| formula | symmetry | functional | result |
|---|---|---|---|
| KNi4F12 | R3 | r²SCAN+U | calculated direct band gap 1.10 eV |
| CoMn2MoO6 | R3 | r²SCAN+U | heat of formation -1.9 eV atom⁻¹ |
| hexagonal Zn3LaN3 | P6_3/mmc, #194 | HSE06 | calculated direct band gap 1.90 eV; density ρ 6.69 g/cm³; ΔE vs. competing phases 40 meV/atom |
| triclinic AlKSi2S6 | P1, #1 | G0W0 from r²SCAN, before the exciton | calculated G₀W₀ quasiparticle gap (excitonic effects neglected) 5.00 eV |